Computed values

According to optB88-vdW//r²SCAN+rVV10, the reaction Si(nPr)Cl3 → Si(nPr)Cl2* + Cl* (Si(nPr)Cl3 = trichloro(propyl)silane) on OH-terminated amorphous HfO2 (6.7 OH nm⁻²) (lateral cell area: 1.19 nm²) (remark: not checked against measurements; one patch of a glass that a learned potential made; other bonds change too) has a reaction energy before product desorption, relative to the separated reactants of -1.67 eV.
At the RPBE//r²SCAN+rVV10 level, the reaction MeSO3H → CH3O3S* + H* (by C-H scission; MeSO3H = methanesulfonic acid) on clean Ru(0001) surface (lateral cell area: 1.01 nm²) (remark: not checked against measurements) shows a ΔEr for forming the adsorbed products from the non-interacting reactants, with the surface annealed of -0.13 eV.
At the r²SCAN+rVV10 level, the reaction O-H* + TiCl4 → O-TiCl3* + HCl at a full inhibitor layer of acetylacetone (enol) (bound by Hacac + OH* → C5H7O2* + H2O; 2.0 per nm²) on amorphous TiO2 with 4.1 OH per nm² (1.46 nm² cell) (remark: not checked against measurements; one patch of a glass that a learned potential made) shows a reaction energy between isolated reactants and isolated products of -0.21 eV.
According to rev-vdW-DF2//r²SCAN+rVV10, the reaction Mo(cht)(CO)3 → Mo(cht)(CO)2* + CO* (Mo(cht)(CO)3 = tricarbonyl(cycloheptatriene)molybdenum) at a full inhibitor layer of butylphosphonic acid (bound by BuPO3H2 → PC4H10O3* + ½ H2; 5.4 per nm²), less one molecule per cell, on clean W(110) surface (lateral cell area: 1.48 nm²) (remark: not checked against measurements; a spectator ligand has slipped on or left its metal; the reference layer relaxed to a lower form) has a reaction energy before product desorption, relative to the separated reactants of 0.30 eV.
At the optB88-vdW//r²SCAN+rVV10 level, the reaction AlH3(NMe3) → AlH3* + NMe3* (AlH3(NMe3) = trihydrido(trimethylamine)aluminium) on bare (100) face of TiN (lateral cell area: 1.16 nm²) (remark: not checked against measurements) shows a reaction energy before product desorption, relative to the separated reactants of -2.19 eV.
At the optB88-vdW//r²SCAN+rVV10 level, the reaction HfCl4 → HfCl3* + Cl* at a full inhibitor layer of (dimethylamino)trimethylsilane (bound by SiMe3(NMe2) → SiC3H9* + C2H6N*; 1.1 per nm²), less one molecule per cell, on Mo(110), with half a layer of O in threefold hollows (2×1) (1.82 nm² cell) (remark: not checked against measurements) shows a reaction energy before product desorption, relative to the separated reactants of -2.46 eV.
According to optB88-vdW//r²SCAN+rVV10, the reaction N-H* + Si(NCO)4 → N-Si(NCO)3* + HNCO on a-Si3N4 with 4.3 NH2/nm² and 4.3 NH/nm² (lateral cell area: 1.16 nm²) (remark: not checked against measurements; its edge-sharing tetrahedra may be unusually reactive; one patch of a glass that a learned potential made; the slab has a lower form) has a reaction energy before product desorption, relative to the separated reactants of -1.53 eV, a reaction energy between isolated reactants and isolated products of -0.93 eV and an E_des of the gaseous product of 0.61 eV.
At the ωB97M-V//r²SCAN+rVV10 level, the reaction F* + Hf(MeCp)2Me(OMe) → Me* + Hf(MeCp)2F(OMe) (Hf(MeCp)2Me(OMe) = methoxo(methyl)bis(methylcyclopentadienyl)hafnium) on amorphous Al2O3 with 7.2 × 10¹⁴ F atoms/cm² (lateral cell area: 2.22 nm²) (remark: not checked against measurements; one patch of a glass that a learned potential made; other bonds change too; the slab has a lower form) shows a reaction energy between isolated reactants and isolated products of -0.02 eV and an E_des of the gaseous product of 1.29 eV.
At the rev-vdW-DF2//r²SCAN+rVV10 level, the reaction Ru(dmpd)2 → C14H21Ru* + H* (by C-H scission; Ru(dmpd)2 = bis(2,4-dimethylpentadienyl)ruthenium) at a full inhibitor layer of butanethiol (bound by BuSH → C4H9S* + ½ H2; 6.1 per nm²), less one molecule per cell, on clean Cu(111) surface (lateral cell area: 1.48 nm²) (remark: not checked against measurements; a product has no bond to the surface, and might desorb; a surface atom is drawn up, over an unknown barrier) shows a reaction energy before product desorption, relative to the separated reactants of 1.71 eV.
According to r²SCAN+rVV10, the reaction O-H* + MoO2Cl2 → O-MoO2Cl* + HCl at a full inhibitor layer of phenylphosphonic acid (bound by PhPO3H2 + OH* → PC6H6O3* + H2O; 3.4 per nm²) on OH-terminated amorphous SiO2 (4.1 OH nm⁻²) (lateral cell area: 1.45 nm²) (remark: not checked against measurements; a surface atom is drawn up, over an unknown barrier; one patch of a glass that a learned potential made; the slab has a lower form) has a reaction energy before product desorption, relative to the separated reactants of 0.57 eV and a reaction energy between isolated reactants and isolated products of 0.58 eV.
According to r²SCAN+rVV10, the reaction MoCl5 → MoCl4(Cl)* + Cl* (in which the surface's Si-Cl bond parts, with what it took from the surface in brackets) on Cl-capped silicon (100)-(2×1) surface, one Cl on each atom of the dimers (lateral cell area: 1.18 nm²) (remark: not checked against measurements) has a reaction energy before product desorption, relative to the separated reactants of -0.36 eV.
According to rev-vdW-DF2//r²SCAN+rVV10, the reaction C2H5O* + H2O → EtOH + OH* at a full inhibitor layer of ethanol (bound by EtOH + OH* → C2H5O* + H2O; 3.4 per nm²) on amorphous WO3 slab with a surface OH density of 4.1 per nm², modeling the native oxide on tungsten (lateral cell area: 1.46 nm²) (remark: r2SCAN+rVV10 missed its lab check on layers' densities and losses; one patch of a glass that a learned potential made) has a reaction energy before product desorption, relative to the separated reactants of 0.29 eV, a reaction energy between isolated reactants and isolated products of 0.34 eV, a reaction energy including product desorption, relative to the separated reactants, with the surface annealed of 0.11 eV and an E_des of the gaseous product of 0.05 eV.
According to optB88-vdW//r²SCAN+rVV10, the reaction O-H* + Ru(EtCp)2 → O-Ru(EtCp)* + EtCpH (Ru(EtCp)2 = bis(ethylcyclopentadienyl)ruthenium) at a full inhibitor layer of ethanol (bound by EtOH + OH* → C2H5O* + H2O; 3.4 per nm²) on amorphous MoO3 with 4.1 OH per nm² (a model of molybdenum's native oxide) (1.46 nm² cell) (remark: not checked against measurements; one patch of a glass that a learned potential made) has a reaction energy before product desorption, relative to the separated reactants of -1.04 eV and a reaction energy between isolated reactants and isolated products of 0.21 eV.
At the r²SCAN+rVV10 level, the reaction [C2H5O]* + Hf(NMe2)4 → NMe2* + [C2H5O]Hf(NMe2)3 (Hf(NMe2)4 = tetrakis(dimethylamido)hafnium) at a full inhibitor layer of ethanol (bound by EtOH + OH* → C2H5O* + H2O; 5.7 per nm²) on wurtzite CoO(0001) with 5.7 bridging OH per nm² (a model of native cobalt oxide) (lateral cell area: 1.40 nm²) (remark: not checked against measurements; other bonds change too) shows a reaction energy before product desorption, relative to the separated reactants of -0.18 eV and a reaction energy between isolated reactants and isolated products of 0.42 eV.
At the optB88-vdW//r²SCAN+rVV10 level, the reaction N-H* + Ru(EtCp)2 → N-Ru(EtCp)* + EtCpH (Ru(EtCp)2 = bis(ethylcyclopentadienyl)ruthenium) at a full inhibitor layer of (dimethylamino)trimethylsilane (bound by SiMe3(NMe2) + H* → SiC3H9* + C2H7N; 2.5 per nm²) on a-Si2N2O (NH2: 1.7 nm⁻², OH: 3.4 nm⁻², NH: 3.4 nm⁻²) (lateral cell area: 1.18 nm²) (remark: not checked against measurements; its edge-sharing tetrahedra may be unusually reactive; one patch of a glass that a learned potential made; the slab has a lower form) shows a reaction energy before product desorption, relative to the separated reactants of 2.01 eV and a reaction energy between isolated reactants and isolated products of 2.58 eV.